Simulation summary

Task: estimate the r2SCAN result for a Ga atom (bonded to 5 O; 3.78 Å from the defect) at an O vacancy holding two H (charge +2; as one H on metal and a hydroxyl; the missing O was bonded to 2 In and 1 Ga; nearest metals Ga at 1.8 Å, In at 2.1 Å, In at 3.0 Å, Ga at 3.7 Å and Ga at 3.7 Å) in amorphous-phase InGaZnO₄ (remark: not checked against measurements; a learned potential made the glass; without the cell's charged background, about 0.2 eV higher per unit of positive charge; with the core hole its sign may differ).
Answer: initial-state ΔBE(Ga 1s) vs. the Ga mean in the defect-free film 0.16 eV and Ga 1s binding energy shift in the initial-state approximation, relative to the same atom without the defect 0.11 eV